Calculated properties

Calculations on Ti2Sn8O5 [P21] (gap: HSE06, wavelength: 365, period: 100, width: 30, height: 150) with Meep, on r2SCAN yield an ER of the wire-grid polarizer (WGP) at 365 nm of 38.4 dB and a wire-grid polarizer transmittance at 365 nm of 63 %. With DFT (r2SCAN), we obtain for MoBO₃ [R3̄c] a computed band gap of 1.81 eV.